## clean (101)-oriented anatase-type TiO$_{2}$ surface, surface Ti atom (bonded to 3 O, and to N of the adsorbate; 0.9 Å above the adsorbate-free surface's top heavy atom) beside the adsorbed product of the step Hf(NMe2)3* → Hf(NMe2)2* + NMe2* (earlier: Hf(NMe2)4 dissociates at its bond to NMe2), 0.86 nm⁻² coverage
r²SCAN+rVV10 results
remark: the product may have lower forms
shortest Ti–O bond: 1.73 Å
longest Ti–O bond length: 1.93 Å
titanium–nitrogen bond distance to the adsorbate: 1.89 Å